La in place of Si at the interface of SiO2 on Si(001), abrupt model, 1.69×10¹⁴ per cm² by r2SCAN (remark: a lone dopant may differ; an idealized interface; this method failed its lab check) => segregation energy (from the interior of Si) -2.32 eV